Zn₁₅Ag₂Y₂ (R-3m, No. 166) was studied in r²SCAN, where its Y 4d orbital occupancy per atom equals 2.9, its barycentre of the filled part of the Y 4d band referenced to the Fermi energy equals -2.09 eV, its Ag 4d orbital occupancy per atom equals 9.8, its barycentre of the filled part of the Ag 4d band referenced to the Fermi energy equals -5.31 eV, its Zn 3d orbital occupancy per atom equals 10 and its barycentre of the filled part of the Zn 3d band referenced to the Fermi energy equals -7.72 eV. Within r²SCAN, Sc6O (Pnma) is found to have a Sc 3d orbital occupancy per atom of 1.8, a barycentre of the filled part of the Sc 3d band referenced to the Fermi energy of -0.99 eV, an O 2p orbital occupancy per atom of 5.0 and a barycentre of the filled part of the O 2p band referenced to the Fermi energy of -6.58 eV. Within r²SCAN, Fe₃Si (Immm, No. 71) is found to have a Fe 3d orbital occupancy per atom of 6.8, a barycentre of the filled part of the Fe 3d band referenced to the Fermi energy of -2.75 eV, a Si 3p orbital occupancy per atom of 3.2 and a barycentre of the filled part of the Si 3p band referenced to the Fermi energy of -4.80 eV. C8H8HgN4S2 (Fdd2) was studied in r²SCAN+rVV10, where its Hg 5d orbital occupancy per atom equals 9.9, its band center ε_5d − E_VBM of occupied Hg states equals -5.69 eV, its C 2p orbital occupancy per atom equals 2.6, its band center ε_2p − E_VBM of occupied C states equals -4.83 eV, its N 2p orbital occupancy per atom equals 3.5 and its band center ε_2p − E_VBM of occupied N states equals -3.49 eV.